Crystal; Space group; Functional; Remark; Result
CuSi₂P₃; No. 44; HSE06 + spin-orbit coupling; -; "S_c (undoped, 300 K) 342 uV/K; S_c (undoped, 600 K) 188 uV/K; S_c (undoped, 900 K) 70 uV/K"
ordered Hg₀.₅Zn₀.₅Se; No. 31; r²SCAN + spin-orbit coupling; The undoped crystal's own electrons and holes change the coefficient by 10 μV/K or more up to 10¹⁸ per cm³ at 600 K and up to 10¹⁹ at 900 K, and the second set's often at heavier doping and lower temperature too. Those values, of which some even have their sign reversed, hang on the gap, and on giving electrons and holes the same relaxation time. r2SCAN usually makes a gap too narrow. HSE06 gives these bands a gap of 0.81 eV; "S_c (undoped, 300 K) -524 uV/K; S_c (undoped, 600 K) -273 uV/K; S_c (undoped, 900 K) -194 uV/K"
LaTe₂; No. 28; r²SCAN + spin-orbit coupling; The undoped crystal's own electrons and holes change the coefficient by 10 μV/K or more up to 10²⁰ per cm³ at 300 K, up to 10²⁰ at 600 K and up to 10²⁰ at 900 K, and the second set's often at heavier doping and lower temperature too. Those values hang on the overlap, and on giving electrons and holes the same relaxation time. r2SCAN can close a real gap. HSE06 gives these bands no gap; "S_c (undoped, 300 K) -68 uV/K; S_c (undoped, 600 K) -113 uV/K; S_c (undoped, 900 K) -132 uV/K"
ordered In₀.₅Ga₀.₂₅Al₀.₂₅Te; No. 5; r²SCAN + spin-orbit coupling; The undoped crystal's own electrons and holes change the coefficient by 10 μV/K or more up to 10¹⁹ per cm³ at 600 K and up to 10²⁰ at 900 K, and the second set's often at heavier doping and lower temperature too. Those values, of which some even have their sign reversed, hang on the gap, and on giving electrons and holes the same relaxation time. r2SCAN usually makes a gap too narrow. HSE06 gives these bands a gap of 0.70 eV; "intrinsic Seebeck coefficient along the direction of highest electrical conductivity at room temperature -726 uV/K; intrinsic Seebeck coefficient along the direction of highest electrical conductivity at 600 K -484 uV/K; intrinsic Seebeck coefficient along the direction of highest electrical conductivity at 900 K -370 uV/K; intrinsic S at room temperature along the principal axis with the second-largest σ 532 uV/K; intrinsic S at T = 600 K along the principal axis with the second-largest σ 381 uV/K; intrinsic S at T = 900 K along the principal axis with the second-largest σ 329 uV/K"
Li₇Ge₂; No. 65; HSE06 + spin-orbit coupling; -; "S_c (undoped, 300 K) 0 uV/K; S_c (undoped, 600 K) 0 uV/K; S_c (undoped, 900 K) 1 uV/K"
defect chalcopyrite ZnIn₂Se₄; -; r²SCAN + spin-orbit coupling; -; "intrinsic a-axis thermopower at 900 K -536 uV/K; S_c (undoped, 900 K) -503 uV/K"
Ag₃Bi₃SnSe₈; No. 166; r²SCAN + spin-orbit coupling; The undoped crystal's own electrons and holes change the coefficient by 10 μV/K or more up to 10¹⁹ per cm³ at 300 K, up to 10²⁰ at 600 K and up to 10²⁰ at 900 K, and the second set's often at heavier doping and lower temperature too. Those values hang on the gap, and on giving electrons and holes the same relaxation time. r2SCAN usually makes a gap too narrow. HSE06 gives these bands a gap of 0.45 eV; "intrinsic thermopower at room temperature 124 uV/K; intrinsic thermopower at 600 K 99 uV/K; intrinsic thermopower at 900 K 96 uV/K"
As₂Te₂S; No. 2; r²SCAN + spin-orbit coupling; The undoped crystal's own electrons and holes change the coefficient by 10 μV/K or more up to 10¹⁹ per cm³ at 600 K and up to 10²⁰ at 900 K, and the second set's often at heavier doping and lower temperature too. Those values, of which some even have their sign reversed, hang on the gap, and on giving electrons and holes the same relaxation time. r2SCAN usually makes a gap too narrow. HSE06 gives these bands a gap of 0.74 eV; "intrinsic thermopower at room temperature -381 uV/K; intrinsic thermopower at 600 K -251 uV/K; intrinsic thermopower at 900 K -213 uV/K"
CuCd₂InS₄; No. 121; HSE06 + spin-orbit coupling; -; "intrinsic a-axis thermopower at 900 K -569 uV/K; S_c (undoped, 900 K) -572 uV/K"
pyrite-type RuS2; Pa-3; r²SCAN + spin-orbit coupling; The undoped crystal's own electrons and holes change the coefficient by 10 μV/K or more up to 10¹⁸ per cm³ at 600 K and up to 10¹⁹ at 900 K, and the second set's often at heavier doping and lower temperature too. Those values, of which some even have their sign reversed, hang on the gap, and on giving electrons and holes the same relaxation time. r2SCAN usually makes a gap too narrow. HSE06 gives these bands a gap of 1.72 eV; "intrinsic thermopower at 600 K -540 uV/K; intrinsic thermopower at 900 K -360 uV/K"
PtP2S6; C2; r²SCAN + spin-orbit coupling; The undoped crystal's own electrons and holes change the coefficient by 10 μV/K or more up to 10¹⁸ per cm³ at 900 K, and the second set's often at heavier doping and lower temperature too. Those values hang on the gap, and on giving electrons and holes the same relaxation time. r2SCAN usually makes a gap too narrow. HSE06 gives these bands a gap of 1.85 eV; "intrinsic Seebeck coefficient along the direction of highest electrical conductivity at 600 K -69 uV/K; intrinsic Seebeck coefficient along the direction of highest electrical conductivity at 900 K -112 uV/K; intrinsic S at T = 600 K along the principal axis with the second-largest σ -324 uV/K; intrinsic S at T = 900 K along the principal axis with the second-largest σ -258 uV/K; Seebeck coefficient α without doping (third most conductive axis, T = 600 K) -450 uV/K; Seebeck coefficient α without doping (third most conductive axis, T = 900 K) -303 uV/K"
SrCdGe; Pnma; r²SCAN + spin-orbit coupling; The undoped crystal's own electrons and holes change the coefficient by 10 μV/K or more up to 10²⁰ per cm³ at 300 K, up to 10²⁰ at 600 K and up to 10²¹ at 900 K, and the second set's often at heavier doping and lower temperature too. Those values, of which some even have their sign reversed, hang on the overlap, and on giving electrons and holes the same relaxation time. r2SCAN can close a real gap. HSE06 gives these bands no gap; "intrinsic a-axis thermopower at room temperature 9 uV/K; intrinsic a-axis thermopower at 600 K 16 uV/K; intrinsic a-axis thermopower at 900 K 19 uV/K; intrinsic Seebeck coefficient along the b axis at room temperature -34 uV/K; intrinsic Seebeck coefficient along the b axis at 600 K -46 uV/K; intrinsic Seebeck coefficient along the b axis at 900 K -50 uV/K"
ordered Ga₀.₅Al₀.₅As₀.₅P₀.₅; No. 160; r²SCAN + spin-orbit coupling; -; intrinsic thermopower at 900 K -302 uV/K
Ca₄Hf₄O₁₁; No. 6; HSE06 + spin-orbit coupling; -; "intrinsic Seebeck coefficient along the direction of highest electrical conductivity at 900 K -353 uV/K; intrinsic S at T = 900 K along the principal axis with the second-largest σ 585 uV/K; Seebeck coefficient α without doping (third most conductive axis, T = 900 K) 269 uV/K"
ordered GeTe₀.₅Se₀.₅; No. 6; r²SCAN + spin-orbit coupling; The undoped crystal's own electrons and holes change the coefficient by 10 μV/K or more up to 10¹⁸ per cm³ at 300 K, up to 10¹⁹ at 600 K and up to 10²⁰ at 900 K, and the second set's often at heavier doping and lower temperature too. Those values hang on the gap, and on giving electrons and holes the same relaxation time. r2SCAN usually makes a gap too narrow. HSE06 gives these bands a gap of 0.11 eV; "intrinsic thermopower at room temperature 7 uV/K; intrinsic thermopower at 600 K 41 uV/K; intrinsic thermopower at 900 K 52 uV/K"
TaS₃; No. 11; HSE06 + spin-orbit coupling; -; "Seebeck coefficient α without doping (third most conductive axis, T = 300 K) -421 uV/K; Seebeck coefficient α without doping (third most conductive axis, T = 600 K) -181 uV/K; Seebeck coefficient α without doping (third most conductive axis, T = 900 K) -97 uV/K"
BaLaAuTe₂S; No. 63; r²SCAN + spin-orbit coupling; The undoped crystal's own electrons and holes change the coefficient by 10 μV/K or more up to 10¹⁸ per cm³ at 900 K, and the second set's often at heavier doping and lower temperature too. Those values hang on the gap, and on giving electrons and holes the same relaxation time. r2SCAN usually makes a gap too narrow; "intrinsic thermopower at 600 K -120 uV/K; intrinsic thermopower at 900 K -116 uV/K"
LaAgPb; No. 186; r²SCAN + spin-orbit coupling; The undoped crystal's own electrons and holes change the coefficient by 10 μV/K or more up to 10²⁰ per cm³ at 300 K, up to 10²⁰ at 600 K and up to 10²⁰ at 900 K, and the second set's often at heavier doping and lower temperature too. Those values, of which some even have their sign reversed, hang on the overlap, and on giving electrons and holes the same relaxation time. r2SCAN can close a real gap; "intrinsic a-axis thermopower at room temperature -32 uV/K; intrinsic a-axis thermopower at 600 K -33 uV/K; intrinsic a-axis thermopower at 900 K -25 uV/K; S_c (undoped, 300 K) -84 uV/K; S_c (undoped, 600 K) -100 uV/K; S_c (undoped, 900 K) -81 uV/K"
La₅YN₆; No. 12; r²SCAN + spin-orbit coupling; The undoped crystal's own electrons and holes change the coefficient by 10 μV/K or more up to 10¹⁸ per cm³ at 300 K, up to 10²⁰ at 600 K and up to 10²⁰ at 900 K, and the second set's often at heavier doping and lower temperature too. Those values, of which some even have their sign reversed, hang on the gap, and on giving electrons and holes the same relaxation time. r2SCAN usually makes a gap too narrow. HSE06 gives these bands a gap of 0.74 eV; "intrinsic thermopower at room temperature -254 uV/K; intrinsic thermopower at 600 K -149 uV/K; intrinsic thermopower at 900 K -122 uV/K"
YbCdGe; No. 189; r²SCAN + spin-orbit coupling; The undoped crystal's own electrons and holes change the coefficient by 10 μV/K or more up to 10²¹ per cm³ at 300 K, up to 10²¹ at 600 K and up to 10²¹ at 900 K, and the second set's often at heavier doping and lower temperature too. Those values, of which some even have their sign reversed, hang on the overlap, and on giving electrons and holes the same relaxation time. r2SCAN can close a real gap; "intrinsic a-axis thermopower at room temperature -128 uV/K; intrinsic a-axis thermopower at 600 K -138 uV/K; intrinsic a-axis thermopower at 900 K -107 uV/K; S_c (undoped, 300 K) -90 uV/K; S_c (undoped, 600 K) -117 uV/K; S_c (undoped, 900 K) -93 uV/K"
CuPSe; No. 62; r²SCAN + spin-orbit coupling; The undoped crystal's own electrons and holes change the coefficient by 10 μV/K or more up to 10²¹ per cm³ at 300 K, up to 10²¹ at 600 K and up to 10²¹ at 900 K, and the second set's often at heavier doping and lower temperature too. Those values, of which some even have their sign reversed, hang on the overlap, and on giving electrons and holes the same relaxation time. r2SCAN can close a real gap; "intrinsic thermopower at room temperature -20 uV/K; intrinsic thermopower at 600 K -20 uV/K; intrinsic thermopower at 900 K -19 uV/K"
Zr₃Pd₄Bi₂Sb₂; No. 121; HSE06 + spin-orbit coupling; -; "intrinsic thermopower at room temperature -283 uV/K; intrinsic thermopower at 600 K -104 uV/K; intrinsic thermopower at 900 K -77 uV/K"
Sr₂Sb₂O₂Se₃; No. 12; HSE06 + spin-orbit coupling; -; "intrinsic Seebeck coefficient along the direction of highest electrical conductivity at 600 K -552 uV/K; intrinsic Seebeck coefficient along the direction of highest electrical conductivity at 900 K -314 uV/K; intrinsic S at T = 600 K along the principal axis with the second-largest σ 450 uV/K; intrinsic S at T = 900 K along the principal axis with the second-largest σ 310 uV/K; Seebeck coefficient α without doping (third most conductive axis, T = 600 K) 772 uV/K; Seebeck coefficient α without doping (third most conductive axis, T = 900 K) 554 uV/K"
AgHg₂BSe₄; No. 82; HSE06 + spin-orbit coupling; -; "intrinsic a-axis thermopower at room temperature -719 uV/K; intrinsic a-axis thermopower at 600 K -421 uV/K; intrinsic a-axis thermopower at 900 K -280 uV/K; S_c (undoped, 300 K) -714 uV/K; S_c (undoped, 600 K) -362 uV/K; S_c (undoped, 900 K) -240 uV/K"